Computed values

Substitutional Cl on the C site (Cl_C) in 4H-SiC (4H polytype, C(h) site, q = -1, no phonon-carrier scattering, defect concentration 1×10²⁰ cm⁻³) was studied in PBEsol (partly with r2SCAN force constants) + T-matrix and Boltzmann transport (remark: the same calculation in r2SCAN missed its lab check on dopants that give free carriers; the defect's scattering is probably a little low; from a small supercell, whose images affect the defect strongly), where its mode-averaged phonon-defect scattering rate at ν = 2 THz equals 0.30 ns⁻¹, its mode-averaged phonon-defect scattering rate at ν = 3 THz equals 2.1 ns⁻¹, its mode-averaged phonon-defect scattering rate at ν = 4 THz equals 12 ns⁻¹, its mode-averaged phonon-defect scattering rate at ν = 6 THz equals 230 ns⁻¹, its mode-averaged phonon-defect scattering rate at ν = 8 THz equals 170 ns⁻¹ and its mode-averaged phonon-defect scattering rate at ν = 12 THz equals 120 ns⁻¹.